Calculated properties

At the HSE06 level, Ca2SF2 in P-3m1, trigonal shows a calculated minimum direct band gap of 4.80 eV.